Calculated properties

## Sb_3 on F-terminated TiN(111), F filling every site of the next N layer, lowest flat-lying form
r2SCAN+rVV10 results
remark: an idealized termination
minimum Sb–Sb distance within the cluster: 2.70 Å
min. distance to a surface fluorine atom: 3.42 Å
overall charge state of the cluster from Bader charge analysis: 0.09 e
total Hirshfeld spin moment of the cluster: 0.9 Bohr magnetons
binding energy of the cluster to the surface, relative to the free cluster in the same frozen geometry (positive if bound): 0.43 eV